Computed values

At the LDA on PBEsol geometries level, randomly distributed substitutional Si on Al sites in RhAl intermetallic [Pm-3m] (6.1 defects per 100 lattice sites, i.e. 12% of the Al sublattice) shows an electronic density of states at the Fermi energy, N(EF) of 0.49 states/(eV atom).

At the r2SCAN level, a Zn atom (with a share of the trapped electrons; neighbours O at 2.02, 2.04 and 2.04 Å; nearest metal In at 2.57 Å; 2.3 Å from the defect) at interstitial H (charge -1; as a hydroxyl; nearest metals Zn at 2.3 Å, Ga at 2.3 Å, In at 2.5 Å, Ga at 2.8 Å and Ga at 3.0 Å) in a-InGaZnO (In:Ga:Zn = 1:4:1) (remark: not checked against measurements; a learned potential made the glass; metals trap two of the electrons, and in HSE06 such forms are almost never as stable as charge +1; without the cell's charged background, about 0.2 eV higher per unit of positive charge; with the core hole its sign may differ) shows an initial-state Zn 1s core-level binding energy shift relative to the Zn average in the defect-free film of 0.73 eV and an initial-state Zn 1s core-level binding energy shift relative to the same atom in the defect-free structure of 0.55 eV.

At the r²SCAN+rVV10//rev-vdW-DF2 level, the reaction 5 MoF6(g) + 13 SiH3CH3(g) → Mo5Si3(s) + 10 SiF3CH3(g) + 18 H2(g) + 3 CH4(g) (remark: this method missed its lab check, putting depositions too far uphill) shows a reaction energy (electronic) of -40.68 eV, a reaction free energy at 200 °C with each gas at 1 bar of -47.39 eV, a reaction free energy at 300 °C with each gas at 1 bar of -48.71 eV and a reaction free energy at 400 °C with each gas at 1 bar of -50.07 eV.

At the HSE06 on r²SCAN+rVV10 geometries level, La-doped antipolar orthorhombic Pbca HfO2 with 6.25% La on the cation sites and 1.56% charge-compensating O vacancies on the O sites (film constrained in plane to the (001) net of the polar phase, biaxially strained by -2%, own lowest-energy orientation, alloy modeled by one Hf30La2O63 SQS) (remark: not checked against measurements) shows a ΔE vs. polar Pca21 film of -45.0 meV per formula unit.

According to binary-encounter-Bethe (BEB) theory on G0W0 levels//ωB97X-D3(BJ), gaseous ScH(NMe2)2 (name: bis(dimethylamido)hydridoscandium) (remark: not checked against measurements) has a total electron impact ionisation cross-section at 70 eV of 22.3 Å², a total electron impact ionisation cross-section at 100 eV of 21.5 Å², a total electron impact ionisation cross-section at 200 eV of 16.9 Å², a total electron impact ionisation cross-section at 500 eV of 9.90 Å² and a total electron impact ionisation cross-section at 1000 eV of 5.99 Å².

At the optB88-vdW on rev-vdW-DF2 geometries level, an ordered monolayer of the phosphonic acid C6H7O3P (R-PO(OH)2 → RPO3H* + H*, R = phenyl, H* on a surface anion) on bare rutile SnO2(110) (remark: not checked against measurements; sensitive to the slab's thickness; a small difference, which magnifies errors; at one density or more, a proton has passed between the heads, so the equation gives their average form; at one density or more, protons moved, so the layer isn't quite the equation's product) shows a ΔE per added molecule (2.33 → 3.11 molecules/nm², ΔE < 0 favorable) of -2.7 eV.

At the r²SCAN on r²SCAN+rVV10 geometries level, a free-standing ZrO2 slab (parent phase: polar orthorhombic Pca21, orientation: (011), cation layers: 8) (c-axis polarization, per 38 Å² cell: 1 extra OH⁻ on the positive side, 1 extra H⁺ on the negative side) (remark: not checked against measurements; the bare film is only metastable) shows a H2O uptake energy of the bare film, normalised to the number of charge pairs placed on its faces (negative if favourable) of -2.661 eV.

According to TASK, C on Si's site near the interface of SiO2 on the polar faces of 4H-SiC (model 3) (6.4 Å into the 4H-SiC from interface 2, the C face, (000-1), of 4H-SiC against SiO2, at a site bonded to 4 C) (remark: one site in one model; shallow levels aren't counted) has a lowest-energy charge state throughout the 4H-SiC gap of 0.00 e.

At the r²SCAN+rVV10 level, a reconstructed, F-bearing fluorinated monoclinic HfO2(-111) surface with 1.5 HF adsorbed per nm² (surface unit cell of 1.31 nm²) (remark: a rebuilt layer, which a real surface needn't reach) shows an average Bader charge on added H atoms coordinated to 1 O of 0.66 e and an average H–O bond length of added H bonded to 1 O of 0.980 angstrom.

According to r²SCAN+rVV10, the band of the bend of OH bonded to Ta (the 3rd highest in wavenumber of 3 such; one mode per cell) on a-Ta2O5 surface at a coverage of 4.7 OH/nm² (1.3 nm² supercell) (remark: one small patch, and a learned potential made the glass; less sure, as it couples to atoms that were held) has a share of the assigned vibration in the band of 68 %.

At the r²SCAN+rVV10 level, the etch step (*Ge)2GeI2 → the surface without it + GeI2(g) (GeI2 leaving; once the site has reacted with 1 HI) on Ge(111) covered by 1 ML H (one per top Ge atom) (surface unit cell of 1.25 nm²) (remark: this method missed its lab check on desorption; the product is barely a minimum) shows a product desorption energy of 0.61 eV.

At the r2SCAN level, an ordered alloy with copper at a site fraction x = 1/16 on the tungsten sublattice of W [Im-3m] (uncharged W15Cu ordered cell, symmetry Pm-3m, pulled along [100] under uniaxial stress) (remark: not checked against measurements; earlier instabilities weren't tested) shows a tensile σ_ideal (first true-stress peak) of 25.4 GPa, an engineering strain at the peak of the tensile stress–strain curve of 13.8 % and an ideal tensile strength change (σ_alloy − σ_host)/σ_host of -21.3 %.

At the PBEsol on r²SCAN geometries level, the recoil ejection of AlF from the surface of rearranged form of amorphous Al2O3 with F, then modified (O replaced by 2 F: 1.8 per nm²) (kick along the outward normal to the group AlF as a whole, which has 1 Al-O and 3 Al-F bonds to the surface and whose Al lies 1.46 Å below the highest atom, 1.11 nm² cell at 0 K) (remark: not checked against measurements; a learned potential made the glass) shows a ΔE for removal of neutral AlF to infinity (all atoms frozen) of 11.94 eV.

According to HSE06, a Fe_Be center in alpha-BeO (remark: a charge may not be stable; the carriers may be the host's own; this method missed its lab check) has a most positive thermodynamically stable charge state of 2 e.

According to HSE06, As-for-Se substitution in suspended single-layer penta-PdSe2 (remark: a hybrid suits the metal reservoir poorly; not checked against measurements) has a q = 0 formation energy w.r.t. solid As and solid Se of 0.77 eV.

At the r²SCAN+rVV10 level, the reaction O-H* + SiMe3(NHSiMe3) + H2O → O-SiMe3* + SiMe3(NH2) + H2O (first ligand exchange) on hydroxylated α-cristobalite SiO2(101) (single silanols, 4.9 OH/nm²) (1.63 nm² surface cell) shows an outward dipole moment change Δμ per cell after the reaction step, relative to the surface before it, excluding any gas-phase product of 0.21 e Å.

According to G0W0@ωB97X-D3(BJ)//ωB97X-D3(BJ), gaseous GaH2(hmds) (name: (bis(trimethylsilyl)amido)dihydridogallium) has a vertical ionization energy from occupied level 1 (counted from the HOMO, degenerate levels as one) of 9.2 eV.

At the r²SCAN+rVV10 level, a neutral Ga atom on Si's site in hydrogen-terminated Si(001)-2×1 surface (2.36 nm² surface cell) (remark: its k-points omit Γ, so the gap may be too wide) shows a calculated thin-slab energy gap incl. surface states, Ga in 6th layer of 0.06 eV and a calculated gap of the thin slab with its surface states (with Ga in the top atomic layer, without that site's H) of 1.32 eV.

According to DD-RSH-CAM, Sc on Si's site in Si2CN4 [Aea2] (remark: the carriers may be the host's own; a charge may not be stable; a further charge may be stable; this method missed its lab check) has a most positive thermodynamically stable charge state of 1 e.

According to HSE06 on r²SCAN geometries, an O atom (bonded to 1 In and 2 Ga; 3.67 Å from the defect) at interstitial H (charge -1; as a hydroxyl; nearest metals In at 2.6 Å, In at 2.7 Å, Ga at 2.7 Å, In at 2.8 Å and In at 3.0 Å) in a-InGaZnO (In:Ga:Zn = 2:1:2) (remark: such values missed their lab check; a learned potential made the glass; it may ionize in a larger cell; metals trap two of the electrons, and in HSE06 such forms are almost never as stable as charge +1; includes a lasting rearrangement of the glass) has a C_Q (e²qQ/h) of ¹⁷O of 5.48 MHz.

At the r²SCAN+rVV10 level, wurtzite-type GaN with strontium substituted on 4.17% and germanium on 4.17% of the cation sites (no applied stress, one quasirandom Ga44Sr2Ge2N48 supercell, single-domain homogeneous reversal by way of the h-BN-type structure) (remark: not checked against measurements) shows an energy barrier for polarization reversal of 479.8 meV per formula unit, an energy difference between the reversed and initial states at fixed dopant positions of 2.5 meV per formula unit and a spontaneous polarization Ps (half the switched charge along c) of 131.7 μC/cm².

According to DD-RSH-CAM, a Rh_Sr center in cubic SrTiO3 [Pm-3m] has a shortest Rh–O separation, defect charge 0 of 2.12 angstrom, an off-center displacement of Rh (charge state 0) of 0.96 angstrom, a shortest Rh–O separation, defect charge -1 of 2.06 angstrom and an off-center displacement of Rh (charge state -1) of 1.65 angstrom.

According to HSE06, H_i in the interfacial region of Si2N2O on Si(001) (2.7 Å into the Si from interface 1, bonded to 1 N at charge +1, bonded to 1 Si at charge -1) (remark: one site in one model; its depth differs with its charge; this method missed its lab check; includes rebonding) has a ΔQ = (Σ mi ΔR_i²)^½ between charge states +1 and -1 of 4.6 amu^½ Å.

At the rev-vdW-DF2 level, the reaction AlH2(N(CH3)3)* → AlH2* + N(CH3)3* on Al-terminated D023-ZrAl3(110) (remark: this method puts whole depositions too far uphill) shows a reaction energy E_rxn, non-interacting separate adsorbates of 0.06 eV.

According to rev-vdW-DF2, an ordered monolayer of the thiol C6H6S (R-SH → RS* + H*, R = phenyl, H* on a surface anion) on bare MgO(100) (3.25 molecules per nm², 2 per cell) (remark: this kind of calculation missed its lab check; such tilts were far too large; protons moved, so the layer isn't quite the equation's product) has an average angle between the molecular tails and the surface normal of 63 deg.

At the ωB97M-V/C-PCM//B3LYP-D4 level, Si–O bond cleavage in Si(OSiH3)(OH)2-OSiH3 (a cluster model of SiO2) by OH⁻ in aqueous solution (4 additional explicit H₂O, etchant at 1 mol L⁻¹, associative reaction path) (remark: this method missed its lab check; the change with temperature is unreliable) shows a common logarithm of the transition-state theory (TST) rate per bond per second in 1 molar etchant at 80 °C of 3.8.

According to RPBE, In [I4/mmm] (body-centred tetragonal structure, in shear on (011) along [1-11], other stresses relaxed) (remark: the same calculation in r2SCAN missed its lab check; in r2SCAN the structure is unstable, or nearly so, even before it's strained; so low a stress is rough, and there may be a later peak; the functionals may not fail in the same way; earlier instabilities weren't tested) has an ideal shear strength τ_max (first peak of true stress vs. strain) of 0.46 GPa.

At the binary-encounter-Bethe (BEB) theory on G0W0 levels//ωB97X-D3(BJ) level, gaseous MoHF2 (name: difluorohydridomolybdenum) (remark: not checked against measurements) shows a total electron impact ionisation cross-section at 70 eV of 7.68 Å², a total electron impact ionisation cross-section at 100 eV of 7.85 Å², a total electron impact ionisation cross-section at 200 eV of 6.77 Å², a total electron impact ionisation cross-section at 500 eV of 4.28 Å² and a total electron impact ionisation cross-section at 1000 eV of 2.68 Å².

According to harmonic transition-state theory on optB88-vdW//rev-vdW-DF2, CCCHCHO* → CCCHCO* + H* on Ir(100) (remark: the same calculation in rev-vdW-DF2 missed its lab check on barriers) has a log10 of the forward rate constant in s⁻¹ at 200 °C of 8.3, a log10 of the forward rate constant in s⁻¹ at 300 °C of 9.3, a log10 of the forward rate constant in s⁻¹ at 400 °C of 9.9 and a common logarithm of the rate constant of the back reaction in s⁻¹ per site, at 300 °C and unit coverages of 5.5.

According to HSE06-D3(BJ)//r²SCAN+rVV10, the reaction Sn(CH3COO)3* + F* → Sn vacancy + SnF(CH3COO)3(g) at a top Sn atom (originally bonded to 6 F) on (001) SnF4 surface (surface unit cell of 1.65 nm²) (remark: not checked against measurements) has an etch product desorption energy of 3.54 eV.

According to r²SCAN ΔSCF, a Re_Ga center in CuAu-I ordered In0.5Ga0.5As (In and Ga in alternate (001) planes (the real alloy is mostly random), charge 0, atom: As with 1 Re at 2.40 Å, 1 Ga at 2.51 Å and 2 In at 2.65 Å, 2.4 Å from the defect) (remark: such values missed their lab check; one k-point can split like atoms by about 0.3 eV) has a ΔBE(As 3d) vs. defect-free bulk of -0.06 eV, an initial-state term of ΔEB(As 3d) (defective minus perfect crystal) of -0.01 eV and a core-hole screening component of the arsenic 3d XPS chemical shift vs. the defect-free crystal of -0.05 eV.

According to harmonic transition-state theory on rev-vdW-DF2, CH3CH2OH* dissociation into CH3CH2O* + H* on the Mo(110) surface at an acac coverage of 2.3 nm⁻² (1.75 nm² cell, acac: acetylacetonate) (remark: this method missed its lab check on clean surfaces' barriers; the layer has a lower arrangement that the search missed; the barrier may be too high, as the path starts above the reactants' lowest state; any barrier to entering the layer is left out) has a log10 of the reactive sticking coefficient at 300 °C, neglecting site blocking by the layer of -0.5.